## Mo(CO) on Mo(110) with 10.7 preadsorbed N atoms per nm², surface cell area 1.12 nm²
rev-vdW-DF2 results
remark: the surface itself rearranges; the layer has a lower arrangement that the search missed
shortest bond from adsorbate Mo to surface Mo: 2.61 Å
Mo–C bond distance in the adsorbate: 2.09 Å
C–O bond distance in the adsorbate: 1.15 Å